Calculated properties

We ran r2SCAN with a full core hole on the mean spectrum of 8 random O atoms in a-GaZnO (Ga:Zn = 5:1) (defect-free, quenched sample 8, 1 eV broadening, energy scale calibrated to ZnO's measured peak) (remark: such values missed their lab check; a learned potential made the glass) and found that its oxygen K-edge photoabsorption onset (defined by σ reaching 0.25 Mb) is 532.79 eV, its normalized first moment of the O K-edge XAS spectrum over 528–548 eV is 538.80 eV and its E_peak of the O K-edge absorption (single peak) is 534.7 eV.
We ran LAK with a full core hole on r2SCAN geometries on an O atom (neighbours Ga at 1.83 Å (which has 4 O), Zn at 1.98 Å (4 O), In at 2.16 Å (5 O), Zn at 2.49 Å (5 O)) in amorphous InGaZnO4 of low density (5.53 g/cm³) (defect-free, quenched sample 6, 1 eV broadening, energy scale calibrated to ZnO's measured peak) (remark: such values missed their lab check; a learned potential made the glass) and found that its oxygen K-edge photoabsorption onset (defined by σ reaching 0.25 Mb) is 532.05 eV, its normalized first moment of the O K-edge XAS spectrum over 528–548 eV is 538.36 eV, its O K-edge NEXAFS peak position (1st of 2) is 534.1 eV and its O K-edge absorption peak energy (2nd of 2 peaks) is 537.8 eV.